Relaxed structures from a DFT study of these cases:
- an O vacancy with 2 N in place of 2 O beside it near the interface of Al2O3 on Al0.25Ga0.75N(0001)
- an O vacancy near the interface of Al2O3 on Al0.25Ga0.75N(0001)

They can include metastable forms and reference structures, such as a clean host or a free molecule. Learned potentials proposed many of the starting structures, and made any amorphous part.

A periodic cell (Al71Ga56H4N77O76, charge +1, net moment 1 μB), relaxed in r2SCAN:
284
Lattice="11.4785 0 0 -0.4415 11.47 0 -0.3357 -0.4538 23.5157" pbc="T T T"
N 3.472 0.895 0.019
N 5.562 3.186 0.04
N 2.515 4.022 0.117
N 10.934 4.806 0.119
N 7.822 5.5 0.067
N 0.792 10.098 0.07
N 0.345 1.691 0.2
N 8.711 2.406 0.162
N 4.692 6.301 0.204
N 6.901 8.601 0.187
N 3.925 9.334 0.248
N 6.521 0.17 0.318
N 1.718 7.092 0.288
N 10.019 7.851 0.349
N 9.098 10.932 0.335
Al 5.16 1.462 0.727
Ga 2.171 2.197 0.717
Ga 7.334 3.725 0.692
Ga 10.466 3.014 0.751
Ga 4.307 4.474 0.768
Ga 1.206 5.265 0.81
Ga 9.552 6.005 0.817
Ga 6.521 6.77 0.782
Ga 2.552 10.631 0.767
Ga 10.944 11.345 0.809
Al 8.268 0.725 0.886
Al 3.471 7.582 0.853
Ga 0.339 8.36 0.861
Ga 8.645 9.104 0.909
Al 5.644 9.841 0.858
N 5.166 1.39 2.674
N 2.151 2.17 2.697
N 10.514 2.969 2.707
N 7.392 3.727 2.692
N 4.312 4.492 2.728
N 6.517 6.797 2.741
N 3.396 7.56 2.741
N 5.651 9.888 2.748
N 2.55 10.664 2.73
N 8.233 0.678 2.766
N 1.236 5.304 2.765
N 9.606 6.011 2.776
N 0.388 8.303 2.805
N 8.716 9.088 2.826
N 10.944 11.367 2.753
Al 6.496 0.176 3.343
Al 3.439 0.929 3.335
Ga 0.366 1.694 3.346
Ga 8.732 2.471 3.343
Ga 5.631 3.19 3.315
Ga 2.548 3.974 3.342
Ga 10.95 4.744 3.38
Ga 7.826 5.501 3.362
Ga 4.748 6.282 3.359
Al 1.684 7.044 3.378
Ga 10.063 7.806 3.389
Ga 6.943 8.578 3.409
Ga 3.867 9.361 3.361
Ga 0.807 10.112 3.398
Ga 9.16 10.887 3.395
N 6.526 0.158 5.248
N 3.41 0.883 5.256
N 0.326 1.705 5.307
N 8.793 2.461 5.301
N 5.648 3.201 5.276
N 2.56 3.966 5.299
N 10.946 4.695 5.349
N 7.821 5.535 5.327
N 4.807 6.303 5.323
N 1.687 7.029 5.279
N 3.854 9.373 5.321
N 0.839 10.113 5.347
N 10.045 7.83 5.354
N 6.994 8.549 5.364
N 9.18 10.819 5.352
Ga 8.294 0.665 5.911
Ga 5.182 1.415 5.892
Ga 2.109 2.182 5.939
Al 10.516 2.936 5.924
Ga 7.422 3.709 5.894
Ga 4.334 4.496 5.898
Ga 1.251 5.25 5.941
Ga 9.624 6.012 5.915
Al 6.539 6.8 5.917
Ga 3.448 7.567 5.937
Ga 0.371 8.313 5.933
Al 8.731 9.071 5.941
Ga 5.648 9.848 5.938
Al 2.563 10.618 5.93
Ga -0.078 -0.099 5.952
N 5.177 1.421 7.842
N 10.52 2.871 7.833
N 7.455 3.661 7.848
N 4.302 4.481 7.849
N 6.561 6.795 7.815
N 2.589 10.584 7.836
N -0.039 -0.081 7.914
N 8.308 0.684 7.867
N 2.079 2.218 7.923
N 1.306 5.221 7.924
N 9.66 5.987 7.881
N 3.474 7.599 7.906
N 0.395 8.289 7.891
N 8.744 9.07 7.855
N 5.618 9.842 7.904
Al 8.771 2.42 8.442
Ga 5.649 3.203 8.432
Ga 10.988 4.665 8.43
Ga 7.849 5.477 8.398
Ga 6.529 0.181 8.486
Ga 3.414 0.906 8.5
Al 0.353 1.66 8.521
Al 2.606 3.954 8.492
Ga 4.804 6.274 8.452
Ga 1.727 7.037 8.548
Ga 10.098 7.805 8.455
Ga 6.967 8.576 8.534
Al 3.88 9.363 8.489
Ga 0.828 10.072 8.54
Ga 9.208 10.866 8.488
N 8.803 2.422 10.325
N 6.495 0.211 10.435
N 5.632 3.23 10.373
N 2.692 3.964 10.412
N 10.982 4.628 10.418
N 7.881 5.44 10.354
N 4.868 6.243 10.386
N 10.122 7.751 10.432
N 3.878 9.41 10.399
N 9.229 10.841 10.428
N 3.381 0.872 10.466
N 0.317 1.652 10.465
N 6.928 8.639 10.544
N 0.854 10.009 10.507
N 1.794 7.024 10.56
Ga 9.653 5.948 10.712
Ga 7.432 3.641 10.925
Ga 5.133 1.482 11.025
Al 10.472 2.882 11.019
Al 4.431 4.521 10.983
Ga 1.312 5.194 10.975
Ga 3.637 7.594 10.999
Ga 8.779 9.076 11.015
Al 5.591 9.963 11.019
Ga -0.051 -0.195 11.148
Ga 8.309 0.65 11.063
Ga 2.09 2.206 11.053
Al 2.544 10.594 11.104
Ga 6.617 6.751 11.165
Ga 0.399 8.223 11.216
H 8.367 0.606 12.596
O 7.297 3.21 12.742
O 4.847 4.732 12.735
O 4.584 7.563 12.741
O 5.226 10.27 12.735
O 10.335 2.933 12.838
O 1.069 5.012 12.77
N 7.548 6.409 12.811
O 9.172 8.987 12.823
O 4.665 1.944 12.874
O 1.786 2.426 12.946
O 2.482 10.822 12.875
O -0.27 10.804 12.974
O 0.197 7.868 13.11
Al 5.661 3.31 13.638
Al 0.394 3.596 13.632
Al 8.73 2.817 13.749
Al 4.263 6.103 13.733
Al 8.219 7.843 13.72
Al 5.274 8.838 13.779
Al 10.659 9.297 13.911
Al 3.978 11.083 13.884
Al 3.204 2.254 13.982
Al 0.798 6.366 13.992
Al 1.548 -0.252 14.156
O 2.612 6.397 14.212
O 10.864 5.184 14.44
O 8.664 1.272 14.648
N 6.817 8.542 14.68
O 4.076 3.551 14.815
O 5.543 0.473 14.945
O 3.107 0.701 14.91
O 4.076 9.523 14.876
O 9.492 7.439 14.954
O 0.423 0.82 15.085
O 6.572 2.912 15.139
O 8.82 3.927 15.073
Al 9.219 5.627 15.11
O 0.717 9.691 15.083
O 9.45 10.173 15.135
Al 10.148 0.446 15.299
O 0.912 3.376 15.33
O 4.853 6.438 15.347
Al 7.053 1.13 15.516
Al 7.889 9.59 15.83
O 7.502 5.847 15.875
O 0.938 6.316 15.946
Al 2.736 6.483 16.019
Al 6.398 7.242 16.033
Al 0.026 4.802 16.212
Al 7.347 4.088 16.294
Al 4.574 0.864 16.457
Al 0.568 1.99 16.55
Al 4.274 3.949 16.548
O 7.274 11.081 16.47
Al 4.022 9.186 16.594
O 2.579 8.154 16.669
Al 1.005 9.068 16.702
O 10.305 1.398 16.761
O 9.947 5.728 16.843
Al 9.579 7.504 16.942
O 7.988 8.274 16.999
O 6.194 1.426 17.149
O 3.793 2.335 17.136
O 3.117 5.168 17.196
O 5.303 8.106 17.243
O 5.834 4.364 17.314
O 10.834 8.715 17.275
O 3.959 10.777 17.37
O -0.088 3.537 17.515
O 8.502 3.764 17.684
Al 7.178 0.333 18.014
O 1.526 1.358 17.966
Al 9.603 2.439 17.967
O 1.533 9.81 18.301
Al 9.047 5.274 18.599
O 8.511 1.164 18.69
Al 3.27 2.278 18.835
O 9.644 7.11 18.858
Al 5.026 7.63 18.938
Al 10.293 9.295 18.914
Al 1.537 -0.059 19.055
Al 5.824 4.559 19.117
Al 2.842 5.303 19.141
O 5.914 10.726 19.14
O -0.629 10.99 19.103
O 2.111 3.642 19.205
O 4.572 5.955 19.232
O 1.548 6.602 19.198
O 8.696 10.058 19.223
Al 0.291 3.433 19.326
O 3.699 8.775 19.271
Al 4.094 10.615 19.281
O 10.593 2.12 19.446
O 3.372 0.555 19.49
O 10.613 4.875 19.512
Al 1.89 8.401 19.487
Al 9.873 0.448 19.582
O 4.771 3.169 19.578
O 7.486 5.133 19.592
Al -0.269 6.626 19.725
Al 7.126 9.587 19.713
O 6.469 8.011 19.802
O 0.059 8.474 19.937
O 1.551 -0.35 21
O 2.972 5.124 21.144
O 6.697 2.001 21.237
O 0.53 3.568 21.21
O 3.947 10.548 21.21
O 9.312 0.557 21.302
O 2.005 8.569 21.318
O 3.358 2.229 21.445
Al 5.199 2.848 21.437
O 5.742 4.705 21.396
O 8.911 3.78 21.474
Al 7.556 5.058 21.52
O 10.783 6.32 21.475
O 7.234 9.675 21.488
Al 3.133 0.399 21.56
O 7.992 6.854 21.613
O 4.79 7.573 21.585
Al 0.443 9.525 21.636
Al 2.219 3.61 21.743
Al 10.568 4.483 21.718
O 10.007 9.213 21.654
Al 8.316 2.053 21.784
Al 6.596 8.003 21.757
Al 4.414 5.835 21.851
Al 3.625 8.924 21.896
Al 9.591 7.484 22.044
Al 8.733 10.414 22.03
H 0 1.213 22.693
H 6.216 -0.302 22.807
H 1.352 6.659 22.782

A periodic cell (Al71Ga56H4N77O76, charge +1, net moment 1 μB), relaxed in r2SCAN:
284
Lattice="11.4785 0 0 -0.4415 11.47 0 -0.3357 -0.4538 23.5157" pbc="T T T"
N 3.467 0.888 0.021
N 5.557 3.178 0.048
N 2.511 4.012 0.119
N 10.927 4.797 0.121
N 7.818 5.493 0.073
N 0.786 10.089 0.071
N 0.336 1.683 0.205
N 8.704 2.396 0.164
N 4.686 6.291 0.212
N 6.896 8.592 0.197
N 6.514 0.16 0.328
N 1.711 7.084 0.293
N 3.921 9.325 0.259
N 9.093 10.924 0.343
N 10.014 7.844 0.354
Al 5.152 1.456 0.732
Ga 2.162 2.188 0.72
Ga 7.328 3.717 0.695
Ga 10.457 3.006 0.757
Ga 4.301 4.465 0.775
Ga 1.198 5.255 0.812
Ga 9.545 5.997 0.821
Ga 6.515 6.761 0.789
Ga 2.544 10.624 0.768
Ga 10.939 11.337 0.815
Al 8.261 0.717 0.893
Al 3.462 7.572 0.859
Ga 0.332 8.353 0.866
Ga 8.639 9.095 0.916
Al 5.639 9.832 0.868
N 5.148 1.383 2.681
N 2.13 2.163 2.702
N 10.494 2.963 2.714
N 7.375 3.72 2.7
N 4.292 4.485 2.739
N 2.53 10.659 2.734
N 8.217 0.674 2.775
N 1.215 5.297 2.768
N 9.586 6.005 2.781
N 6.498 6.79 2.752
N 3.375 7.552 2.751
N 0.369 8.298 2.81
N 8.698 9.082 2.836
N 5.636 9.881 2.76
N 10.927 11.361 2.762
Al 6.478 0.172 3.348
Al 3.417 0.924 3.339
Ga 5.615 3.183 3.319
Ga 2.522 3.968 3.346
Ga 0.344 1.69 3.356
Ga 8.714 2.468 3.356
Ga 10.928 4.739 3.388
Ga 7.807 5.494 3.371
Ga 4.729 6.275 3.366
Al 1.658 7.035 3.385
Ga 10.044 7.798 3.396
Ga 6.926 8.569 3.42
Ga 3.846 9.357 3.36
Ga 0.786 10.105 3.406
Ga 9.142 10.881 3.403
N 6.5 0.155 5.256
N 3.379 0.879 5.261
N 0.291 1.705 5.32
N 8.766 2.461 5.319
N 5.623 3.196 5.283
N 2.518 3.962 5.305
N 7.788 5.531 5.338
N 4.775 6.299 5.339
N 1.645 7.02 5.287
N 3.823 9.373 5.322
N 10.911 4.692 5.355
N 10.013 7.823 5.359
N 6.967 8.542 5.384
N 0.806 10.106 5.358
N 9.152 10.815 5.362
Ga 8.269 0.664 5.92
Ga 5.151 1.41 5.894
Ga 2.075 2.177 5.947
Ga 7.394 3.71 5.911
Ga 4.294 4.48 5.886
Ga 9.591 6.006 5.931
Al 6.51 6.791 5.931
Ga 3.402 7.568 5.923
Ga 5.616 9.847 5.932
Al 2.529 10.616 5.935
Ga 11.371 -0.1 5.963
Al 10.487 2.943 5.952
Ga 1.205 5.242 5.965
Ga 0.33 8.307 5.951
Al 8.712 9.066 5.952
N 5.137 1.418 7.845
N 4.245 4.458 7.835
N 2.548 10.58 7.841
N -0.076 -0.079 7.925
N 8.275 0.684 7.88
N 2.038 2.209 7.93
N 10.484 2.887 7.865
N 7.418 3.667 7.873
N 9.605 5.983 7.885
N 6.513 6.787 7.851
N 3.411 7.607 7.889
N 0.337 8.283 7.909
N 8.723 9.065 7.87
N 5.577 9.845 7.907
N 1.242 5.215 7.952
Ga 5.608 3.2 8.432
Ga 7.835 5.473 8.449
Ga 4.707 6.256 8.377
Ga 6.493 0.188 8.485
Ga 3.373 0.901 8.505
Al 0.311 1.664 8.538
Al 8.738 2.423 8.46
Al 2.547 3.946 8.5
Ga 10.906 4.694 8.528
Ga 10.053 7.762 8.525
Ga 6.944 8.6 8.479
Al 3.834 9.359 8.485
Ga 0.783 10.066 8.549
Ga 9.179 10.868 8.502
Ga 1.669 7.032 8.554
N 8.762 2.437 10.344
N 4.72 6.221 10.316
N 6.458 0.205 10.431
N 5.586 3.222 10.372
N 2.638 3.954 10.417
N 7.78 5.48 10.432
N 3.842 9.398 10.4
N 9.188 10.851 10.447
N 3.343 0.861 10.472
N 0.277 1.652 10.48
N 10.876 4.674 10.5
N 10.064 7.72 10.469
N 0.815 10.006 10.515
N 1.736 7.018 10.564
N 6.9 8.639 10.557
Ga 6.458 6.793 10.772
Ga 7.379 3.643 10.933
Ga 5.093 1.474 11.025
Al 10.441 2.899 11.047
Al 4.374 4.497 10.986
Ga 1.237 5.186 10.984
Ga 3.552 7.594 10.999
Ga 8.785 9.077 11.027
Al 5.547 9.966 11.014
Ga 8.268 0.66 11.069
Ga 2.052 2.197 11.064
Al 2.505 10.585 11.109
Ga -0.081 -0.197 11.178
Ga 9.532 5.974 11.182
Ga 0.34 8.215 11.219
H 8.281 0.638 12.602
O 4.892 4.748 12.716
O 4.659 7.518 12.692
O 5.236 10.246 12.732
O 7.316 3.278 12.766
O 1.143 4.983 12.789
O 9.169 9.004 12.833
O 4.67 1.953 12.867
O 10.357 2.898 12.864
O 2.492 10.784 12.883
O 1.796 2.39 12.959
N 8.819 6.098 12.999
O -0.268 10.77 12.993
O 0.213 7.839 13.112
Al 5.671 3.3 13.649
Al 0.427 3.577 13.66
Al 4.278 6.094 13.727
Al 8.372 7.759 13.733
Al 5.33 8.8 13.748
Al 8.748 2.788 13.763
Al 3.987 11.034 13.894
Al 3.214 2.232 13.996
Al 0.84 6.346 14.002
Al 10.676 9.243 13.964
O 2.643 6.428 14.219
Al 1.114 11.191 14.161
O 10.971 5.122 14.465
O 8.676 1.224 14.639
N 6.895 8.43 14.582
O 4.11 3.542 14.804
O 5.551 0.461 14.923
O 3.127 0.67 14.913
Al 9.269 5.577 14.896
O 4.147 9.473 14.871
O 9.664 7.514 14.987
O 0.446 0.797 15.091
O 6.619 2.887 15.127
O 8.923 3.85 15.113
O 0.747 9.665 15.095
O 9.472 10.161 15.155
Al 10.173 0.428 15.296
O 4.89 6.407 15.332
O 0.98 3.34 15.355
Al 7.069 1.093 15.502
O 7.539 5.801 15.688
Al 7.916 9.532 15.792
O 0.97 6.299 15.973
Al 2.757 6.47 16.034
Al 6.451 7.187 15.998
Al 0.034 4.785 16.227
Al 7.426 4.077 16.257
Al 4.595 0.844 16.45
O 7.243 10.998 16.441
Al 4.32 3.944 16.541
Al 0.591 1.971 16.553
Al 4.063 9.159 16.593
O 2.612 8.144 16.675
Al 1.033 9.052 16.717
O 10.326 1.375 16.758
O 9.942 5.699 16.811
Al 9.639 7.467 16.897
O 8.001 8.18 16.935
O 6.221 1.392 17.131
O 3.826 2.326 17.123
O 3.159 5.153 17.198
O 5.347 8.073 17.219
O 5.892 4.379 17.281
O 10.863 8.702 17.287
O 3.979 10.755 17.359
O -0.083 3.512 17.52
O 8.513 3.748 17.698
Al 7.197 0.282 17.989
O 1.551 1.341 17.973
Al 9.619 2.422 17.957
O 1.559 9.796 18.315
Al 9.076 5.267 18.579
O 8.528 1.125 18.657
Al 3.276 2.263 18.817
O 9.676 7.102 18.848
Al 5.054 7.612 18.92
Al 10.297 9.256 18.918
Al 1.545 -0.079 19.064
Al 5.854 4.55 19.089
Al 2.867 5.284 19.144
O 5.923 10.709 19.139
O -0.622 10.96 19.11
O 2.12 3.628 19.201
O 4.598 5.941 19.228
O 1.571 6.586 19.203
O 8.696 10.024 19.205
Al 0.298 3.416 19.328
O 3.725 8.755 19.261
Al 4.105 10.597 19.278
O 10.598 2.1 19.447
O 3.393 0.544 19.489
O 10.631 4.862 19.513
Al 1.913 8.383 19.494
Al 9.881 0.427 19.574
O 4.784 3.172 19.558
O 7.505 5.132 19.587
Al -0.249 6.611 19.73
Al 7.131 9.577 19.727
O 6.48 8 19.808
O 0.078 8.459 19.95
O 1.563 -0.359 21.001
O 2.987 5.108 21.143
O 6.697 1.991 21.235
O 0.536 3.554 21.213
O 3.957 10.534 21.212
O 9.307 0.541 21.294
O 2.021 8.559 21.323
O 3.372 2.222 21.443
Al 5.203 2.846 21.424
O 5.751 4.694 21.405
O 8.913 3.767 21.476
Al 7.562 5.05 21.514
O 10.787 6.308 21.479
O 7.238 9.665 21.499
Al 3.146 0.39 21.557
O 7.996 6.844 21.619
O 4.798 7.561 21.597
Al 0.45 9.512 21.632
Al 2.226 3.598 21.744
Al 10.571 4.47 21.718
O 10.008 9.203 21.653
Al 8.316 2.041 21.784
Al 6.599 7.99 21.764
Al 4.423 5.823 21.858
Al 3.636 8.914 21.907
Al 9.595 7.473 22.047
Al 8.736 10.405 22.038
H -0.01 1.205 22.699
H 6.209 -0.312 22.817
H 1.345 6.653 22.788

A periodic cell (Al71Ga56H4N77O76, charge +1, net moment 1 μB), relaxed in r2SCAN:
284
Lattice="11.4785 0 0 -0.4415 11.47 0 -0.3357 -0.4538 23.5157" pbc="T T T"
N 3.488 0.889 0.02
N 5.574 3.181 0.047
N 2.525 4.008 0.128
N 10.943 4.8 0.121
N 7.836 5.497 0.072
N 0.802 10.091 0.065
N 0.353 1.684 0.199
N 8.718 2.401 0.157
N 4.707 6.293 0.21
N 6.915 8.594 0.193
N 6.532 0.163 0.323
N 1.73 7.084 0.285
N 10.034 7.846 0.341
N 3.942 9.329 0.261
N 9.11 10.924 0.339
Al 5.171 1.459 0.729
Ga 2.178 2.183 0.72
Ga 10.471 3.007 0.748
Ga 7.344 3.722 0.69
Ga 4.319 4.467 0.771
Ga 1.214 5.258 0.808
Ga 9.562 6.002 0.816
Ga 6.534 6.765 0.785
Ga 2.561 10.626 0.762
Ga 10.954 11.339 0.808
Al 8.279 0.72 0.885
Al 3.482 7.574 0.852
Ga 0.35 8.355 0.855
Ga 8.659 9.095 0.907
Al 5.66 9.836 0.865
N 5.167 1.386 2.677
N 2.148 2.164 2.699
N 10.511 2.965 2.705
N 7.393 3.723 2.695
N 4.31 4.487 2.735
N 6.516 6.795 2.747
N 3.393 7.556 2.744
N 2.547 10.663 2.727
N 8.234 0.677 2.767
N 1.233 5.3 2.761
N 9.603 6.01 2.775
N 0.387 8.302 2.8
N 8.715 9.086 2.828
N 5.655 9.886 2.756
N 10.943 11.366 2.754
Al 6.497 0.177 3.343
Al 3.437 0.927 3.334
Ga 0.361 1.693 3.348
Ga 8.731 2.469 3.348
Ga 5.633 3.185 3.314
Ga 2.54 3.97 3.337
Ga 10.945 4.74 3.375
Ga 7.823 5.497 3.362
Ga 4.747 6.279 3.357
Al 1.676 7.039 3.373
Ga 10.062 7.804 3.383
Ga 6.945 8.574 3.412
Ga 3.865 9.361 3.35
Ga 0.804 10.111 3.395
Ga 9.158 10.886 3.394
N 6.517 0.162 5.25
N 3.401 0.886 5.255
N 0.309 1.71 5.311
N 8.782 2.462 5.312
N 5.641 3.197 5.278
N 2.537 3.965 5.294
N 10.927 4.693 5.34
N 7.804 5.534 5.329
N 4.793 6.303 5.329
N 1.661 7.025 5.275
N 10.029 7.831 5.344
N 3.841 9.38 5.31
N 0.824 10.116 5.346
N 6.984 8.548 5.375
N 9.168 10.824 5.355
Ga 8.282 0.668 5.921
Ga 5.171 1.413 5.898
Ga 2.094 2.179 5.937
Al 10.503 2.945 5.94
Ga 7.412 3.711 5.901
Ga 4.314 4.484 5.873
Ga 1.222 5.244 5.943
Ga 9.61 6.012 5.905
Al 6.528 6.796 5.919
Ga 3.421 7.575 5.906
Ga 0.347 8.318 5.929
Al 8.728 9.074 5.937
Ga 5.632 9.855 5.923
Al 2.547 10.623 5.923
Ga 11.387 -0.092 5.953
N 4.267 4.463 7.822
N 6.533 6.793 7.84
N 2.567 10.593 7.828
N -0.059 -0.066 7.917
N 8.283 0.687 7.885
N 5.16 1.421 7.854
N 2.057 2.212 7.92
N 10.498 2.888 7.854
N 7.438 3.667 7.863
N 1.257 5.214 7.928
N 9.626 5.992 7.855
N 3.428 7.615 7.868
N 0.351 8.301 7.883
N 8.738 9.079 7.855
N 5.594 9.852 7.895
Ga 5.627 3.208 8.429
Ga 7.862 5.473 8.414
Ga 4.721 6.265 8.361
Ga 6.504 0.181 8.511
Ga 3.393 0.909 8.507
Al 0.332 1.675 8.534
Al 8.755 2.423 8.457
Al 2.568 3.948 8.475
Ga 10.917 4.697 8.495
Ga 1.678 7.039 8.506
Ga 10.067 7.772 8.489
Ga 6.96 8.614 8.46
Al 3.851 9.369 8.475
Ga 0.805 10.082 8.53
Ga 9.197 10.879 8.495
N 8.783 2.439 10.345
N 4.74 6.24 10.3
N 5.607 3.24 10.371
N 2.655 3.962 10.39
N 7.817 5.482 10.394
N 10.076 7.733 10.429
N 3.851 9.408 10.373
N 9.21 10.866 10.439
N 6.465 0.18 10.473
N 3.366 0.879 10.479
N 0.303 1.672 10.484
N 10.881 4.681 10.466
N 1.717 7.018 10.495
N 6.923 8.634 10.541
N 0.84 10.031 10.496
Ga 6.495 6.787 10.684
Ga 7.405 3.657 10.914
Ga 1.24 5.186 10.892
Ga 5.119 1.488 11.034
Al 10.461 2.917 11.045
Al 4.383 4.52 10.978
Ga 3.514 7.602 10.963
Ga 8.805 9.089 11.002
Ga 8.284 0.66 11.076
Ga 2.079 2.214 11.07
Ga 9.551 5.993 11.149
Ga 0.35 8.243 11.14
Al 5.551 9.921 11.064
Al 2.536 10.596 11.111
Ga -0.057 -0.179 11.172
H 8.31 0.664 12.609
O 4.805 4.772 12.724
O 1.167 4.997 12.717
O 4.165 7.485 12.715
O 7.358 3.37 12.759
O 9.252 9.022 12.79
O 5.218 10.009 12.78
O 4.733 2.021 12.858
O 10.404 2.964 12.868
O 2.538 10.81 12.89
O 1.861 2.432 12.988
N 8.881 6.144 12.979
O 0.277 7.89 13.046
O -0.213 10.812 12.986
Al 5.711 3.376 13.635
Al 0.49 3.589 13.676
Al 8.407 7.819 13.703
Al 8.778 2.835 13.763
Al 4.048 6.038 13.773
Al 0.818 6.369 13.8
Al 5.198 8.486 13.873
Al 10.712 9.294 13.946
Al 4.059 10.888 13.895
Al 3.308 2.22 13.989
Al 1.6 -0.247 14.174
O -0.407 5.288 14.537
N 6.95 8.511 14.529
O 8.707 1.265 14.624
O 2.447 6.242 14.567
O 4.145 3.589 14.826
O 5.572 0.434 14.871
O 3.155 0.686 14.94
Al 9.28 5.645 14.879
O 5.074 6.781 14.938
O 4.1 9.421 14.932
O 9.701 7.558 14.977
O 0.463 0.821 15.094
O 6.679 2.905 15.094
O 9.019 3.897 15.102
O 0.767 9.688 15.099
O 9.499 10.191 15.109
Al 10.184 0.447 15.287
O 0.901 3.371 15.4
Al 7.079 1.096 15.466
O 7.509 5.797 15.594
Al 7.941 9.57 15.742
Al 6.541 7.258 15.938
Al 7.466 4.099 16.236
Al -0.091 4.758 16.312
Al 4.579 0.799 16.407
Al 2.398 6.401 16.354
O 7.285 11.032 16.42
Al 0.568 1.959 16.573
Al 4.336 3.899 16.582
Al 4.024 9.089 16.639
O 0.749 6.222 16.697
O 2.525 8.132 16.742
O 10.322 1.314 16.791
O 9.77 5.702 16.809
Al 0.999 9.132 16.76
Al 9.668 7.497 16.906
O 8.011 8.198 16.894
O 6.201 1.38 17.084
O 3.82 2.292 17.119
O 5.336 7.99 17.198
O 5.911 4.397 17.255
O 3.247 5.149 17.258
O 10.822 8.804 17.29
O 3.976 10.725 17.349
O -0.181 3.447 17.55
O 8.494 3.717 17.697
Al 7.195 0.297 17.962
O 1.537 1.348 17.999
Al 9.622 2.406 17.971
O 1.572 9.831 18.349
Al 9.071 5.269 18.561
O 8.511 1.127 18.674
Al 3.26 2.252 18.809
O 9.719 7.138 18.842
Al 5.084 7.595 18.916
Al 10.285 9.244 18.959
Al 1.534 -0.065 19.105
Al 5.876 4.552 19.072
O 5.921 10.724 19.116
O 2.108 3.623 19.198
Al 2.911 5.255 19.232
O 3.752 8.751 19.231
O 8.69 10.035 19.217
O -0.623 10.952 19.171
Al 0.284 3.402 19.343
O 4.636 5.936 19.282
O 1.656 6.582 19.311
Al 4.106 10.6 19.257
O 3.401 0.549 19.494
O 10.581 2.087 19.489
O 4.777 3.192 19.539
O 10.638 4.872 19.491
Al 1.945 8.386 19.505
Al 9.865 0.416 19.584
O 7.518 5.143 19.578
Al -0.2 6.604 19.705
Al 7.12 9.605 19.733
O 6.499 8.015 19.803
O 0.113 8.454 19.948
O 1.58 -0.341 21.023
O 6.705 1.999 21.224
O 0.546 3.56 21.22
O 3.025 5.07 21.169
O 3.981 10.535 21.202
O 9.3 0.537 21.304
O 2.05 8.587 21.33
O 3.391 2.221 21.445
Al 5.214 2.854 21.418
O 5.778 4.686 21.414
O 8.926 3.774 21.473
Al 7.58 5.053 21.512
O 10.808 6.305 21.465
O 7.235 9.676 21.505
Al 3.173 0.391 21.556
O 8.012 6.847 21.612
O 4.817 7.566 21.598
O 10.019 9.202 21.634
Al 0.471 9.519 21.627
Al 10.582 4.478 21.722
Al 8.324 2.044 21.775
Al 2.234 3.579 21.761
Al 6.617 7.995 21.759
Al 4.456 5.823 21.856
Al 3.663 8.924 21.912
Al 9.617 7.47 22.03
Al 8.745 10.401 22.034
H 0.01 1.204 22.693
H 6.226 -0.31 22.812
H 1.363 6.652 22.779
